Computed values

transition-state theory on rev-vdW-DF2//r2SCAN+rVV10 predicts that the reaction O-H* + MoO2Cl2 → O-MoO2Cl* + HCl at a full inhibitor layer of dichlorodimethylsilane (bound by SiMe2Cl2 + H* → SiC2H6Cl* + HCl; 2.8 per nm²), less one molecule per cell, on a-SiO₂ with an OH site density of 4.1 sites/nm² (1.45 nm² cell, gas at 10 Pa) (remark: not checked against measurements; one patch of a glass that a learned potential made; the slab has a lower form; with estimated vibrations) has an Arrhenius Ea of the reaction from the adsorbed state at 400 °C of 0.88 eV, a base-10 logarithm of the unimolecular rate constant from the adsorbed state in s⁻¹ at 400 °C of 6.6, a log10 of the backward rate constant (s⁻¹) at 400 °C of 9.4 and a log10 of the reaction probability at 400 °C of -7.3.
transition-state theory on HSE06-D3(BJ)//r2SCAN+rVV10 gives the reaction N-H* + HfI4 → N-HfI3* + HI at a full inhibitor layer of acetic acid (bound by AcOH + NH2* → C2H3O2* + NH3; 4.3 per nm²), less one molecule per cell, on amorphous Si₃N₄, surface groups: 4.3 NH₂/nm² + 4.3 NH/nm² (1.16 nm² cell, gas at 10 Pa) (remark: not checked against measurements; its edge-sharing tetrahedra may be unusually reactive; one patch of a glass that a learned potential made; the slab has a lower form; with estimated vibrations) an Arrhenius Ea of the reaction from the adsorbed state at 250 °C of 1.74 eV, a base-10 logarithm of the unimolecular rate constant from the adsorbed state in s⁻¹ at 250 °C of -3.7 and a log10 of the reaction probability at 250 °C of -0.6.
transition-state theory on optB88-vdW//r2SCAN+rVV10 gives the reaction O-H* + MoOCl4 → O-MoOCl3* + HCl on a-Al₂O₃ with an OH site density of 7.2 sites/nm² (1.11 nm² cell, gas at 10 Pa) (remark: r2SCAN+rVV10 missed its lab check on sticking probabilities; includes a surface proton's move; one patch of a glass that a learned potential made; other bonds change too; the slab has a lower form) an Arrhenius Ea of the reaction from the adsorbed state at 250 °C of 0.22 eV and a base-10 logarithm of the unimolecular rate constant from the adsorbed state in s⁻¹ at 250 °C of 11.1.
transition-state theory on rev-vdW-DF2//r2SCAN+rVV10 gives the reaction Mo(cht)(CO)3 → Mo(cht)(CO)2* + CO* (Mo(cht)(CO)3 = tricarbonyl(cycloheptatriene)molybdenum) at a full inhibitor layer of 3-hexyne (bound by hexyne → C6H9* + ½ H2; 3.3 per nm²) on clean molybdenum (110) surface (1.54 nm² cell, gas at 10 Pa) (remark: not checked against measurements; a spectator ligand has slipped on or left its metal; an unconfirmed saddle; with estimated vibrations) an Arrhenius Ea of the reaction from the adsorbed state at 250 °C of 2.28 eV, a base-10 logarithm of the unimolecular rate constant from the adsorbed state in s⁻¹ at 250 °C of -12.3, a log10 of the backward rate constant (s⁻¹) at 250 °C of -6.7 and a log10 of the reaction probability at 250 °C of -25.7.
transition-state theory on optB88-vdW//r2SCAN+rVV10 predicts that the reaction C3H9Si* + H2O → C3H10OSi + H* at a full inhibitor layer of chlorotrimethylsilane (bound by SiMe3Cl → SiC3H9* + Cl*; 2.0 per nm²) on clean tungsten (110) surface (1.48 nm² cell, gas at 10 Pa) (remark: r2SCAN+rVV10 missed its lab check on layers' densities and losses; a higher saddle may lie on the way; includes a rearrangement of the surface; with estimated vibrations) has an Arrhenius Ea of the reaction from the adsorbed state at 250 °C of 0.61 eV and a base-10 logarithm of the unimolecular rate constant from the adsorbed state in s⁻¹ at 250 °C of 6.9.
transition-state theory on optB88-vdW//r2SCAN+rVV10 gives the reaction GeCl4 → GeCl3* + Cl* on buckled-dimer p(2×2) phase of the clean Si₀.₅Ge₀.₅ (100) face (1.22 nm² cell, gas at 10 Pa) (remark: r2SCAN+rVV10 missed its lab check on sticking probabilities; a lower path may exist; one random arrangement of the alloy) an Arrhenius Ea of the reaction from the adsorbed state at 250 °C of 0.20 eV, a base-10 logarithm of the unimolecular rate constant from the adsorbed state in s⁻¹ at 250 °C of 10.3, a log10 of the backward rate constant (s⁻¹) at 250 °C of -13.4 and a log10 of the reaction probability at 250 °C of -0.9.
transition-state theory on r2SCAN+rVV10 predicts that the reaction O-H* + MoOCl4 → O-MoOCl3* + HCl on hydroxylated monoclinic ZrO₂ (-111) surface with a bridging OH density of 4.5 nm⁻² (1.33 nm² cell, gas at 10 Pa) (remark: this method missed its lab check on sticking probabilities; a lower path may exist; includes a rearrangement of the surface) has an Arrhenius Ea of the reaction from the adsorbed state at 250 °C of 0.36 eV, a log10 of the frequency factor for reaction of the adsorbed molecule in s⁻¹ at 250 °C of 12.9 and a base-10 logarithm of the unimolecular rate constant from the adsorbed state in s⁻¹ at 250 °C of 9.4.
transition-state theory on r2SCAN+rVV10 gives the reaction [C6H6N]* + MoCl5 → Cl* + [C6H6N]MoCl4 at a full inhibitor layer of aniline (bound by aniline + OH* → C6H6N* + H2O; 4.2 per nm²) on Cu native-oxide surrogate, Cu₂O(100) with 5.6 bridging OH per square nanometer (1.43 nm² cell, gas at 10 Pa) (remark: not checked against measurements; a surface atom is drawn up, over an unknown barrier; from a constrained structure, not a true saddle; its electronic state is in doubt; the adsorbed precursor is ionized, so this holds only at about one per cell; with estimated vibrations) an Arrhenius Ea of the reaction from the adsorbed state at 400 °C of 1.86 eV, a log10 of the frequency factor for reaction of the adsorbed molecule in s⁻¹ at 400 °C of 12.8 and a base-10 logarithm of the unimolecular rate constant from the adsorbed state in s⁻¹ at 400 °C of -1.1.
transition-state theory on rev-vdW-DF2//r2SCAN+rVV10 predicts that the reaction BuSH → SBu* + H* (by S-H scission; BuSH = butanethiol) on clean TiSi₂(001) with the C54 structure (1.57 nm² cell, gas at 10 Pa) (remark: this method missed its lab check on sticking probabilities; the slab has a lower form) has an Arrhenius Ea of the reaction from the adsorbed state at 250 °C of 0.19 eV, a base-10 logarithm of the unimolecular rate constant from the adsorbed state in s⁻¹ at 250 °C of 11.1, a log10 of the backward rate constant (s⁻¹) at 250 °C of 4.2 and a log10 of the reaction probability at 250 °C of 0.0.
transition-state theory on rev-vdW-DF2//r2SCAN+rVV10 gives the reaction C6H6N* + H2 → aniline + H* at a full inhibitor layer of aniline (bound by aniline → C6H6N* + ½ H2; 1.9 per nm²) on clean ruthenium (0001) surface (1.57 nm² cell, gas at 10 Pa) (remark: r2SCAN+rVV10 missed its lab check on layers' densities and losses) an Arrhenius Ea of the reaction from the adsorbed state at 250 °C of 0.27 eV, a base-10 logarithm of the unimolecular rate constant from the adsorbed state in s⁻¹ at 250 °C of 9.9, a log10 of the backward rate constant (s⁻¹) at 250 °C of 6.8, an activation energy from the local Arrhenius slope for gaseous product desorption at 250 °C of 2.40 eV, a log10 k_des (k_des in s⁻¹) for the gaseous product at 250 °C of -4.2 and a log10 of the reaction probability at 250 °C of -13.0.
transition-state theory on r2SCAN+rVV10 gives the reaction Ru(dmbd)(CO)3 → Ru(CO)3* + dmbd* (Ru(dmbd)(CO)3 = tricarbonyl(2,3-dimethylbutadiene)ruthenium) on bare TiN(100) (1.16 nm² cell, gas at 10 Pa) (remark: this method missed its lab check on sticking probabilities; from a constrained structure, not a true saddle; with estimated vibrations) an Arrhenius Ea of the reaction from the adsorbed state at 250 °C of 0.72 eV, a log10 of the frequency factor for reaction of the adsorbed molecule in s⁻¹ at 250 °C of 13.1, a base-10 logarithm of the unimolecular rate constant from the adsorbed state in s⁻¹ at 250 °C of 6.2, a log10 of the backward rate constant (s⁻¹) at 250 °C of -4.1 and a log10 of the reaction probability at 250 °C of 0.0.
transition-state theory on rev-vdW-DF2//r2SCAN+rVV10 gives the reaction OH* + BuPO3H2 → O2P(OH)Bu* + H2O (BuPO3H2 = butylphosphonic acid) on a-Ta₂O₅ with an OH site density of 4.7 sites/nm² (1.27 nm² cell, gas at 10 Pa) (remark: this method missed its lab check on sticking probabilities; a higher saddle may lie on the way; a lower path may exist; one patch of a glass that a learned potential made; the slab has a lower form; with estimated vibrations) an Arrhenius Ea of the reaction from the adsorbed state at 250 °C of 0.17 eV, a base-10 logarithm of the unimolecular rate constant from the adsorbed state in s⁻¹ at 250 °C of 11.9, a log10 of the backward rate constant (s⁻¹) at 250 °C of 12.5 and a log10 of the reaction probability at 250 °C of 0.0.
transition-state theory on r2SCAN+rVV10 gives the reaction AlMe3 → AlMe2* + Me* (AlMe3 = trimethylaluminium) at a full inhibitor layer of acetic acid (bound by AcOH → C2H3O2* + ½ H2; 6.7 per nm²) on clean copper (111) surface (1.48 nm² cell, gas at 10 Pa) (remark: not checked against measurements; from a constrained structure, not a true saddle; the inhibitors move aside, over an unknown barrier; with estimated vibrations) an Arrhenius Ea of the reaction from the adsorbed state at 250 °C of 0.19 eV, a log10 of the frequency factor for reaction of the adsorbed molecule in s⁻¹ at 250 °C of 11.6, a base-10 logarithm of the unimolecular rate constant from the adsorbed state in s⁻¹ at 250 °C of 9.8, a log10 of the backward rate constant (s⁻¹) at 250 °C of -2.6 and a log10 of the reaction probability at 250 °C of -3.6.
transition-state theory on r2SCAN+rVV10 predicts that the reaction H2 → H* + H* on clean TiC(100) surface (1.21 nm² cell, gas at 10 Pa) (remark: this method missed its lab check on barriers) has an Arrhenius Ea of the reaction from the adsorbed state at 250 °C of 0.69 eV, a log10 of the frequency factor for reaction of the adsorbed molecule in s⁻¹ at 250 °C of 11.7, a base-10 logarithm of the unimolecular rate constant from the adsorbed state in s⁻¹ at 250 °C of 5.1, a log10 of the backward rate constant (s⁻¹) at 250 °C of -3.3 and a log10(forward TOF / s⁻¹) at 250 °C, without the back reaction of -3.2.
transition-state theory on r2SCAN+rVV10 gives the reaction Mo(CO)5* + H2 → Mo(CO)5(H2) (which leaves the surface) on AlN(0001), with NH2 on three in four of the top Al atoms and NH3 on the rest, carrying the product of Mo(CO)6 → Mo(CO)5* + CO (1.00 nm² cell, gas at 10 Pa) (remark: not checked against measurements; the polar slab has an unscreened field) an Arrhenius Ea of the reaction from the adsorbed state at 250 °C of 0.94 eV, a log10 of the frequency factor for reaction of the adsorbed molecule in s⁻¹ at 250 °C of 11.4, a base-10 logarithm of the unimolecular rate constant from the adsorbed state in s⁻¹ at 250 °C of 2.3, a log10 of the backward rate constant (s⁻¹) at 250 °C of 8.4 and a log10 of the reaction probability at 250 °C of -9.7.